Simulation summary

HISS gives C_O with added H near the a-SiO₂/a-InGaZnO₄ interface (d_int = 1.2 Å (in a-SiO₂, from interface #1)) (remark: one site in one model; its depth differs with its charge; not checked against measurements) an energy required to remove the H atom to a free neutral atom at fixed defect charge +1 of 4.62 eV.
r2SCAN predicts that N_O with added H near the a-Al₂O₃/a-InGaZnO₄ interface (d_int = 0.2 Å (in a-InGaZnO₄, from interface #1)) (remark: one site in one model; includes a wider rearrangement of the stack; its depth differs with its charge; the passivant doesn't stay bonded at the defect; an unsure charge correction; not checked against measurements) has a binding energy Eb referenced to an isolated H atom, positive for a bound state, for the Fermi level at the valence band maximum of amorphous InGaZnO₄ of 4.20 eV and a binding energy of H relative to a free H atom (positive if bound), Fermi level at midgap of amorphous InGaZnO₄ of 3.45 eV.